Calculated properties

Crystal	System	Functional	Remark	Energy of the molecular precursor state relative to the gas-phase molecule plus the empty glass [eV]
amorphous SiOCN with 11% H (modelled as Si40O40N18C10H14)	reaction Si-N + H2 → Si-H + H-N of one molecule with one Si-N bond, at one 1.73 Å bond picked as typical, with the attacked Si bonded to 2 O, 1 N and 1 C, and the leaving N to 3 Si at angles of 116° and 118° to the bond	r2SCAN+rVV10	not checked against measurements; the glass is a bond-switching model	-0.13
hydrogenated a-SiCN containing 39 atom % H (Si$_{36}$N$_{22}$C$_{28}$H$_{54}$ supercell)	reaction Si-CH3 + HCl → Si-Cl + CH4 of one molecule with one Si-CH3 bond, attack at the Si of one SiN2C2 unit, 1.86 Å bond taken as typical, leaving C attached to 3 H and 1 Si at 110°, 110° and 113° to this bond	rev-vdW-DF2 on r2SCAN+rVV10 geometries	not checked against measurements; the glass is a bond-switching model	-0.17
borophosphosilicate glass with three B and two P to 14 Si (modelled as Si28B6P4O75)	reaction P-O + H2O → P-OH + H-O of one molecule with one P-O bond, at one 1.57 Å bond picked for a low transition state, with the attacked P bonded to 4 O, and the leaving O to 1 P and 1 Si at an angle of 128° to the bond	rev-vdW-DF2 on r2SCAN+rVV10 geometries	not checked against measurements; the glass is a bond-switching model	-0.40
silicon-rich a-SiN:H ([H] = 13 at.%, cell composition Si$_{52}$N$_{56}$H$_{16}$)	reaction Si-N + HF → Si-F + H-N of one molecule with one Si-N bond, single site chosen for low TS energy: bond length 1.78 Å, attacked Si bound to 3 N and 1 Si, leaving N bound to 3 Si, Si–N–Si angles of 103° and 113° to the reacting bond	r2SCAN on r2SCAN+rVV10 geometries	not checked against measurements; the glass is a bond-switching model	-0.39
amorphous Si:H at 10 at.% H concentration (cell composition H$_{12}$Si$_{108}$)	reaction Si-H + H2O → Si-OH + H2 of one molecule with one Si-H bond, at one 1.49 Å bond picked as typical, with the attacked Si bonded to H at 1.49, H at 1.49, Si at 2.30 and Si at 2.30 Å, and the leaving H to 1 Si	r2SCAN on r2SCAN+rVV10 geometries	not checked against measurements; a learned potential made the glass; some cells of the glass have a lower form	0.64
Si$_{27}$C$_{18}$O$_{45}$H$_{54}$ supercell representing low-k OSG (SiCOH) with 2 terminal methyls per 3 Si	reaction Si-CH3 + HF → Si-F + CH4 of one molecule with one Si-CH3 bond, at one 1.84 Å Si–C linkage selected for a low-energy final state, target Si bonded to 3 O and 1 C, leaving C to 3 H and 1 Si, with Si–C–X angles of 107°, 112° and 113°	PBE0-D3(BJ) on r2SCAN+rVV10 geometries	not checked against measurements; the glass is a bond-switching model	-0.18
a-Zr$_2$Al$_2$O$_7$	reaction Al-O + NH3 → Al-NH2 + H-O of one molecule with one Al-O bond, at one 1.85 Å bond of the attacked AlO5 unit, selected for low transition-state energy, the leaving O bound to 1 Al and 3 Zr at 91°, 101° and 110° from the bond	r2SCAN on r2SCAN+rVV10 geometries	not checked against measurements; a learned potential made the glass; the search is unsure in glasses with a metal	0.01
organosilicate glass (SiCOH) with 25% of its bridges as Si-CH$_2$-Si (Si$_{32}$C$_{16}$O$_{48}$H$_{32}$ model)	reaction Si-O + HCl → Si-Cl + H-O of one molecule with one Si-O bond, r(Si–O) = 1.63 Å, θ(Si–O–Si) = 148°, one bond selected for low E$_{product}$, attacked Si CN = 3 (O) + 1 (C), leaving O CN = 2 (Si)	r2SCAN on r2SCAN+rVV10 geometries	not checked against measurements; the glass is a bond-switching model	0.09
phosphosilicate glass (PSG) with P:Si = 1:8 (Si$_{32}$P$_4$O$_{74}$ model)	reaction Si-O + HBr → Si-Br + H-O of one molecule with one Si-O bond, single typical site: bond length 1.61 Å, Si under attack with 4 O neighbors, departing O with 2 Si neighbors and a bond angle of 162°	rev-vdW-DF2 on r2SCAN+rVV10 geometries	not checked against measurements; the glass is a bond-switching model	-0.31
organosilicate glass (SiCOH) with one methyl group to three Si (modelled as Si30C10O55H30)	reaction Si-O + HF → Si-F + H-O of one molecule with one Si-O bond, at one 1.63 Å bond picked for a low product, with the attacked Si bonded to 3 O and 1 C, and the leaving O to 2 Si at an angle of 151° to the bond	r2SCAN+rVV10	not checked against measurements; the glass is a bond-switching model	-0.14
a-SiO$_2$ (1 OH per 6 Si, Si$_{36}$O$_{75}$H$_6$ supercell)	reaction Si-O + HF → Si-F + H-O of one molecule with one Si-O bond, single typical site: bond length 1.61 Å, Si under attack with 4 O neighbors, departing O with 2 Si neighbors and a bond angle of 156°	r2SCAN+rVV10	not checked against measurements; the glass is a bond-switching model	-0.25
hydrogenated a-SiCN containing 21 atom % H (Si$_{46}$N$_{32}$C$_{26}$H$_{28}$ supercell)	reaction Si-N + H2O → Si-OH + H-N of one molecule with one Si-N bond, at a typical 1.79 Å bond making Si–N–Si angles of 115° and 124°, target Si bonded to 4 N, leaving N to 3 Si	r2SCAN on r2SCAN+rVV10 geometries	not checked against measurements; the glass is a bond-switching model; other bonds change too; this glass's gap and easiest reactions may be those of defects	0.59
a-SiO$_2$	reaction Si-O + H2 → Si-H + H-O of one molecule with one Si-O bond, single typical site: bond length 1.62 Å, Si under attack with 4 O neighbors, departing O with 2 Si neighbors and a bond angle of 139°	PBE0-D3(BJ) on r2SCAN+rVV10 geometries	not checked against measurements; a learned potential made the glass	-0.06
amorphous SiBCN with 8 at.% H (Si$_{28}$B$_{24}$N$_{54}$C$_8$H$_{10}$ model)	reaction Si-C + H2O → Si-OH + H-C of one molecule with one Si-C bond, at one Si–C bond (1.82 Å) chosen for its low-lying transition state, where the attacked Si has 3 N and 1 C neighbors and the leaving C has 1 B and 2 Si, at 106° and 133° to the bond	r2SCAN on r2SCAN+rVV10 geometries	not checked against measurements; the glass is a bond-switching model; other bonds change too; this glass's gap and easiest reactions may be those of defects; counted from a lower form of the glass	-0.48
FSG (SiOF) with 7 at.% F (modeled as Si$_{36}$F$_8$O$_{68}$)	reaction Si-O + NH3 → Si-NH2 + H-O of one molecule with one Si-O bond, single typical site: bond length 1.62 Å, Si under attack with 4 O neighbors, departing O with 2 Si neighbors and a bond angle of 150°	rev-vdW-DF2 on r2SCAN+rVV10 geometries	not checked against measurements; the glass is a bond-switching model	-0.32
amorphous silicon oxycarbide with 9% C and no H (modelled as Si42C10O64)	reaction Si-C + H2 → Si-H + H-C of one molecule with one Si-C bond, at one 1.89 Å bond picked as typical, with the attacked Si bonded to 2 O and 2 C, and the leaving C to 4 Si at angles of 84°, 103° and 112° to the bond	r2SCAN+rVV10	not checked against measurements; the glass is a bond-switching model	0.23